[PET-OMat-S (machine-learned potential)] Hg2BeSeTe2 in P3m1, #156: volume per atom = 30 Å3/atom
[DFT (PBEsol)] Ga6PAs5 in C2, #5 (remark: doubtful): direction-averaged optical dielectric constant = 13.37, long-wavelength index of refraction (isotropic average) = 3.656
[MACE-MPA-0 (machine-learned potential)] MgLi2TiS4 in I-42m: Hill-averaged shear modulus GH = 15.53 GPa, E_VRH = 40.76 GPa, second-order elastic constant C11 = 52.28 GPa, second-order elastic constant C12 = 33.96 GPa, second-order elastic constant C13 = 27.31 GPa, second-order elastic constant C33 = 45.85 GPa
[PBEsol+DMFT] Pd2CoNiSb8 in P-1, -0.75% biaxial strain in the (001) plane: largest persistent d-electron local moment in the paramagnet = 0.083 μB, maximum instantaneous local moment of a d shell = 1.339 μB, mass enhancement factor = 1.072
[DFT (r2SCAN)] Ba2WCuO6 in I4/mmm, -1% biaxial strain in the (001) plane: highest spin magnetic moment among all atomic sites = 0.689 μB, strain energy = 2.468 meV/atom, average in-plane stress (tensile positive) = -2.845 GPa
[DFT (PBEsol)] Ac2La4O8IBr in I4/mmm, #139: calculated minimum direct band gap = 2.889 eV
[DFT (r2SCAN)] InAl2NSb2 in Cm, #8: formation energy per atom = -0.3 eV/atom
[DD-r2SCANH] PbTi2SnO6 in Amm2, -1.5% uniaxial strain along [100]: calculated minimum direct band gap = 2.938 eV
[r2SCAN+D3(BJ)] C38H52N2O2 in P-1: volume per atom = 8 Å3/atom
[hybrid DFT (HSE06)] CdSnP2 chalcopyrite: lattice parameter along the a axis = 5.932 Å, lattice parameter c = 11.58 Å, mass density = 4.776 g/cm^3, average nearest-neighbor distance = 2.532 Å, minimum first-shell coordination distance d_min of P = 2.516 Å, d_max from P to its first coordination shell = 2.582 Å [experiment: a = 5.9, c = 11.518 Å (chalcopyrite, 298 K), density = 4.86 g/cm³ (chalcopyrite, from lattice constants)]
[DFT (PBEsol)] GdTaS4 in C2/c: formation energy per atom = -1.4 eV/atom
[PET-OMAD-S (machine-learned potential)] Al5SiS4 in I4/m, #87: formation energy per atom = -0.5 eV/atom
[DFT (r2SCAN)] RhPt5Ni4 in P4/mmm: spin polarization P close to the Fermi level = -51.95 %, highest spin magnetic moment among all atomic sites = 0.978 μB
[PET-OMat-S (machine-learned potential)] CoNi2Li in P4/mmm: volume per atom = 11 Å3/atom
[GAM] TiVPt2Se8 in P2/m, #10, using the ZrVPt2Se8 cell parameters: average DOS within approximately ±0.4 eV of the Fermi level = 0.525 states/eV per atom, spin polarization P close to the Fermi level = 37.00 %, highest spin magnetic moment among all atomic sites = 1.696 μB
[PET-OMAD-S (machine-learned potential)] Na2AgPd3Al4 in P-4m2, #115 (remark: doubtful: it relaxed to a cell whose proportions differ from the given one's by over 8%): incompressibility = 71 GPa
[v2-sregTM] RePd5Si in P4/mmm, #123: magnetic moment per atom = 0.4 μB/atom
[DFT-LDA] MnAu in P4/mmm, #123, using the MnPd cell parameters: magnetic moment per atom = 0.0 μB/atom
[EAM (force field)] CoNi5 in P-62m, #189, (0001) in-plane biaxial strain of +2%: volume per atom = 11 Å3/atom
[DFT (r2SCAN)] Pb3Hg2S4Te in Imm2, #44, using the Cd3Hg2S4Te cell parameters: electron effective mass m* = 0.42 m_0
[DFT (r2SCAN)] Au9CuAg2 in Cmmm, at 4 GPa: average DOS within approximately ±0.4 eV of the Fermi level = 0.256 states/eV per atom
[DFT (r2SCAN)] Mn14FeAl in Amm2, #38 (remark: doubtful): volume per atom = 15 Å3/atom
[DFT (r2SCAN)] MgB2Se4 in I4/m, #87: calculated minimum direct band gap = 1.827 eV
[PET-OMat-S (machine-learned potential)] LaCo6As2 in P4/mmm: volume per atom = 15 Å3/atom